DFT results

Q: What does r²SCAN give for an O atom (bonded to 2 In and 2 Ga; 2.44 Å from the defect) at an O vacancy (charge 0; the missing O was bonded to 1 In, 1 Ga and 1 Zn; nearest metals In at 1.8 Å, Zn at 1.9 Å, Ga at 2.3 Å, In at 2.9 Å and In at 3.5 Å) in a-InGaZnO4 (remark: such values missed their lab check; a learned potential made the glass)?
A: The quadrupole coupling C_Q of ¹⁷O is 3.38 MHz and the field-gradient asymmetry η is 0.81.